| Crystal | Space group | System | Theory | Result |
|---|---|---|---|---|
| tetragonal NiFe | P4mm, no. 99 | -0.5% isotropic strain within the (001) plane | PET-OMat-S (machine-learned potential) | energy relative to the unstrained structure 0.399 meV/atom; average in-plane stress (σ_xx + σ_yy)/2 (tensile > 0) -1.164 GPa |
| cubic Cd3SnS4 | Pm-3m, no. 221 | - | PBEsol | formation energy -0.53 eV per atom |
| cubic Ge3Sb4 | I-43d, no. 220 | - | PBEsol | mean atomic volume 23.3 Å^3/atom |
| hexagonal GdZnTl | P63/mmc, no. 194 | - | PBEsol | largest local magnetic moment (spin contribution) 7.106 Bohr magnetons |